Computed values

Mg4As2O in I4/mmm by DFT (LDA) (remark: without LO-TO splitting) => highest optical phonon frequency at Γ 527 cm⁻¹
Ti2NbV2Fe in C2/m, (100) biaxial strain, ε = -4.5% by DFT-PBEsol (remark: without LO-TO splitting) => highest optical phonon frequency at Γ 416 cm⁻¹
BaRuAs in P4/nmm, on the lattice of BaRuP by DFT-r2SCAN (remark: without LO-TO splitting) => highest optical phonon frequency at Γ 279 cm⁻¹
MgAcSiBr in R-3m by SevenNet-0+D3(BJ) (machine-learned potential) (remark: without LO-TO splitting) => highest optical phonon frequency at Γ 281 cm⁻¹